CuInSe2 (P-4m2), Sn substituting for In, 1 in 8
functional: GGA-PBE
substitutional energy: 0.91 eV

WC-type NbN (P-6m2)
functional: GGA-PBEsol
ΔE_f: -1.38 eV atom⁻¹
lab value: NbN (hexagonal): formation enthalpy -56.8 kcal/mol, or -1.23 eV/atom

Ag (silver), (110)-oriented surface, 10.0 Å slab
functional: PET-OMat-S (machine-learned potential)
E_surf: 0.84 J m-2
lab value: Ag (Fm-3m): mean surface energy 1.14 J/m² (crystal-vapour)

trigonal Ta2N (ditantalum nitride) (P-3m1), (10-10)-oriented surface, 13.4 Å slab
functional: r²SCAN
computed band gap: 0.00 eV
lab value: bulk Ta2N (phase not stated): band gap 0 eV (metallic, no gap)

orthorhombic BN (boron nitride) (Fmm2), two-dimensional crystal, 3L
functional: rev-vdW-DF2
cleavage energy: 0.37 J m-2

Sr3As4 (Fdd2), (010) surface, 13.3 Å film
functional: GGA-PBEsol
ionisation energy: 3.41 eV

orthorhombic aluminum zirconium oxide (Al2ZrO5) (Cmcm)
functional: GGA-PBEsol
static ε_r: 35.9

As2Se3 (arsenic triselenide), two-dimensional crystal
functional: HSE06@PBE
ionisation energy: 5.58 eV

tetragonal ordered Sc0.5Al0.5N (P4/mmm)
functional: GGA-PBEsol
unit-cell edge length a: 3.037 Å
length of lattice vector c: 4.315 Å
density ρ: 4.171 g/cm^3
mean distance to the closest neighbouring atom: 2.147 Å
min. internuclear distance: 2.147 Å

AgNO3 (R3c), neutral Ag vacancy, 40-atom cell, from the pure elements
functional: PET-OMat-S+D3(BJ) (machine-learned potential)
defect formation enthalpy ΔH_f: -0.04 eV

BiSb3Se4Te2 (Pm), sheet, 1 layer
functional: DFT-LDA
ionisation energy: 5.66 eV

PtCoO2 (R-3m), (11-20) surface, 5.6 Å film
functional: GGA-PBEsol
E_surf: 1.90 J m-2